Computed values

We ran LC-ωPBE-D3(BJ)/SMD//B3LYP-D4 on the SiH2F-SiH3 + HO2⁻ reaction in water (Si–Si bond oxidation, silicon cluster model) (3 further explicit waters, etchant at 1 mol/L, multistep oxidation) (remark: this method missed its lab check; no saddle was found, so a constrained structure stands in for it; in ωB97M-V/SMD it lies below a neighboring minimum, so is no barrier from that side) and found that its Gibbs energy of the first transition state relative to the separated reactants (Si-O forms, 25 °C) is 12.9 kJ/mol.

When diffusion of interstitial F in cubic ZrN (Fm-3m, cubic) (at the highest saddle for diffusion in three dimensions, F next to 2 Zr and 2 N) is calculated with r2SCAN, the Bader charge of F is -0.82 e and the Bader volume of F is 8.1 Å³.

We ran dielectric-dependent range-separated hybrid r²SCAN on OH on an outer site of N in free-standing monolayer MoSi2N4 and found that its most stable charge with Fermi level in mid gap is 0.00 e, its highest stable charge is 1 e and its lowest stable charge is 0.00 e.

We ran r²SCAN-D4//ωB97X-D3(BJ) on electron-impact cracking of WO2(NH2) gas to WO2⁺ + NH2 + 2e⁻ (remark: not checked against measurements) and found that its thermochemical threshold energy at 0 K is 13.31 eV.

When a polar Pca2_1 Hf0.5Zr0.5O2(001) slab between the (110) faces of two rhodium electrodes shorted together (8 cation planes thick, ordered alloy, fcc Rh strained to fit the film, abrupt single-domain model, polarization counted from cubic fluorite, polarized from bottom to top, with one O moved from the film's outermost layer into the electrode at the top interface, one per 79 Å², neutral cell, planes counted from the interface that the polarization points away from) is calculated with r²SCAN+rVV10 (remark: not checked against measurements), the defect-induced band shift relative to the Fermi level in cation plane 7 is -0.44 eV and the defect-induced band shift relative to the Fermi level in cation plane 8 is -0.26 eV.

When an O atom (neighbours Ga at 1.82 Å (which has 4 O), Zn at 1.94 Å (4 O), Zn at 2.00 Å (4 O), Zn at 2.27 Å (4 O); 2.47 Å from the defect) at interstitial H (charge 0; as H on metal; nearest metals Zn at 1.8 Å, Zn at 1.8 Å, Zn at 2.5 Å, Zn at 2.6 Å and Ga at 2.8 Å) in a-InGaZnO4 (low density, 5.53 g/cc) is calculated with HSE06 on r²SCAN geometries (remark: a learned potential made the glass; the structure isn't a minimum in HSE06; this form is never the stable one in HSE06), the net s spin on the atom (in its PAW sphere) is 0.005 electrons and the net p spin on the atom (in its PAW sphere) is 0.100 electrons.

We ran r2SCAN on cubic CoSi (P213, cubic) (remark: not checked against measurements) and found that its bulk ballistic conductance per area at 300 K (along [110]) is 0.0659 ×10¹⁵ S/m².

We ran PBEsol on a rutile TiO2 supercell (8 formula units) with 1 Y and 1 V substituting for Ti atoms (lowest arrangement found, stress-free, space group Cm, the ideal rutile cell's axes a ≤ b) (remark: not checked against measurements; functionals give different forms of the rutile cell; the cell is polar, so this may be a frozen ferroelectric's response; undoped rutile TiO2 comes out much too soft; includes local shifts around the defects) and found that its ionic polarization from formal charges is 10.9 μC/cm².

We ran HSE06 (relaxed in HSE06) + transition-state theory with r²SCAN prefactors on O-vacancy defect in an a-Ga-Zn-O film composition of Ga:Zn = 1:1 (atomic) (162-atom sample no. 5) (remark: a learned potential made the glass; not checked against measurements; a lower path may be missing) and found that its activation energy of the defect's diffusivity (charge +2, 100 to 400 °C) is 1.50 eV and its log10 of the diffusivity's Arrhenius prefactor in cm²/s (charge +2, 100 to 400 °C) is -1.6.

We ran r²SCAN ΔSCF on a Ga atom (neighbours O at 1.85, 1.86 and 1.86 Å; H at 1.53 Å; nearest metal Ga at 2.94 Å; 1.53 Å from the defect) at interstitial H (charge -1; as H on metal; nearest metals Ga at 1.5 Å, Ga at 2.1 Å, In at 2.8 Å, Ga at 2.8 Å and In at 2.9 Å) in amorphous InGaO_x (In/Ga = 1/2) (remark: not checked against measurements; a learned potential made the glass; usually not the lowest form at this charge; without the cell's charged background, about 0.2 eV higher per unit of positive charge) and found that its core-level Ga 2p binding-energy shift (relative to its element's mean in the defect-free film) is -0.39 eV.

When a Ge atom occupying a La lattice site in A-La2O3 (in its lowest form at each charge) is calculated with r2SCAN (remark: not checked against measurements), the lowest principal value of the elastic dipole (positive if it expands the crystal) (charge -3, Fermi level at the valence band top) is 3.0 eV, the middle principal value of the elastic dipole (positive if it expands the crystal) (charge -3, Fermi level at the valence band top) is 20.4 eV and the highest principal value of the elastic dipole (positive if it expands the crystal) (charge -3, Fermi level at the valence band top) is 23.8 eV.

We ran PBEsol on perovskite SrTiO3 ((001) film at +3% biaxial strain, space group Ima2, pseudocubic axes a ≤ b) (remark: the same calculation in PBEsol on the r2SCAN+rVV10 structure missed its lab check) and found that its optical permittivity along a is 5.43, its optical permittivity along b is 5.43 and its optical permittivity along c is 5.90.

When substitutional N on the O site in amorphous In-Ga-O (In:Ga = 1:1) (at an O site originally bonded to Ga at 1.83 Å, In at 2.09 Å, In at 2.10 Å) is calculated with HSE06 (remark: a learned potential made the glass; not checked against measurements, and a related check on crystals missed; one site in one model), the reaction energy of filling the O vacancy (negative if favourable) (from ½N2, charge 0 when empty and -1 when filled, Fermi level at the conduction band minimum) is 0.32 eV and the reaction energy of filling the O vacancy (negative if favourable) (from ½N2, charge +2 when empty and -1 when filled, Fermi level at the conduction band minimum) is 0.95 eV.

When a W atom (in Cl3OW; bonded to O and 3 Cl, and to Si of the surface) of reacted WOCl4 (split into Cl3OW (on Ni and Si) and Cl (on Si)) on NiSi(010) (clean surface, Pnma indexing, b = shortest axis) (coverage 0.89 per nm²) is calculated with RPBE ΔSCF on r²SCAN+rVV10 geometries (remark: its lab check passed, but had no case like this; the thin slab distorts; the surface is metastable, as it has a lower form; its calibration, in a metal, may not carry over; other products may be lower; less sure for a transition metal in a compound), the core-level W 4f7/2 binding energy (from the Fermi level, calibrated to one measured line) is 32.16 eV.

When the SiHBr + I channel of gas-phase SiHBrI dissociation is calculated with r²SCAN-D4//ωB97X-D3(BJ) (remark: not checked against measurements), the bond dissociation energy at 0 K is 2.23 eV.

When the aqueous equilibrium [Cu(C3H2O4)(H2O)2]⁻ ⇌ [Cu(C3H2O4)(OH)]²⁻ + H2O + H⁺ (ligand, in any protonation state: malonate) is calculated with PBE0-D3(BJ)/SMD//B3LYP-D4 with no outer waters and a literature proton hydration energy (remark: the same calculation in ωB97M-V/SMD missed its lab check; the method's mean absolute error on like measurements is 4.1 log units), the pKa at 25 °C is 11.0.

We ran r²SCAN + transition-state theory with r²SCAN vibrations on substitutional Si on the Hf sublattice paired with a single Hf vacancy in tetragonal Hf2Si (I4/mcm, tetragonal) (remark: this method missed its lab check on diffusion in compounds) and found that its log10 of the defect's own diffusion coefficient in cm²/s at 300 °C (along c) is -19.0.

When the reaction MoCl5 → MoCl5* (between the inhibitors) at a full inhibitor layer of aniline (bound by aniline + OH* → C6H6N* + H2O; 3.6 per nm²) on wurtzite CoO(0001) with 5.7 bridging OH per nm² (a model of cobalt's native oxide) (1.40 nm² cell) is calculated with rev-vdW-DF2//r²SCAN+rVV10 (remark: not checked against measurements; its electronic state is in doubt; the top may be a constrained point on the way into the layer; this method nearly closes the oxide's gap), the transition-state energy (relative to the separated reactants) is -0.99 eV.

We ran r²SCAN+rVV10 on the reaction Si2H6(g) → Si2H5* + H* (dissociative adsorption) at the two atoms of one dimer (bare Ge and bare Ge) on clean 2×1-reconstructed Si(001) with two top layers of Ge (2.36 nm² cell) and found that its length of the new Si-Ge bond in the product is 2.38 Å and its length of the new H-Ge bond in the product is 1.54 Å.

When the electron-impact fragmentation of LaCl3(NH3) gas into the cation LaCl2(NH3)⁺ and the atomic anion Cl⁻ is calculated with ωB97M-V//ωB97X-D3(BJ) (remark: not checked against measurements), the thermochemical threshold energy at 0 K is 7.17 eV.

When HF-modified α-Al2O3(0001) (2.9 molecules/nm² adsorbed on the bare surface) (1.37 nm² cell) is calculated with rev-vdW-DF2//r²SCAN+rVV10, the shift of the vacuum level from the unmodified surface (against the potential deep in the slab) is 2.12 eV.

We ran harmonic transition-state theory on rev-vdW-DF2 on the dissociation step *HCOOH → *HCO + *OH on the (211) facet of Rh (remark: this method missed its lab check on barriers) and found that its log10 of the forward rate constant in s⁻¹ (200 °C) is 5.3, its log10 of the forward rate constant in s⁻¹ (300 °C) is 6.4, its log10 of the forward rate constant in s⁻¹ (400 °C) is 7.3, its log10 of the backward rate constant in s⁻¹ (300 °C, per site at unit coverages) is 2.0 and its log10 of the reaction probability per collision from the gas (300 °C) is -1.3.

When (benzene)(1,3-cyclohexadiene)ruthenium adsorbed on amorphous WO3 with 4.1 OH/nm² (model of the native oxide on W) (1.46 nm² cell, gas at 10 Pa) is calculated with transition-state theory on HSE06-D3(BJ)//r²SCAN+rVV10 (remark: not checked against measurements; one patch of a glass that a learned potential made), the log10 of the equilibrium fractional coverage by the intact molecule, ignoring reactions (250 °C) is -6.4.

We ran RPBE on r²SCAN geometries on one impact of a neutral 14.3 eV Xe atom on bare Pt(111) (incident at 45° from the normal, on a line that passes 1.30 Å from Pt at the top and 0.93 Å from Pt at the top, slab at 0 K, at the moment of the greatest force on the projectile) (remark: not checked against measurements; one trajectory, not a mean) and found that its potential energy (relative to the slab at rest and the projectile far away) is 6.44 eV.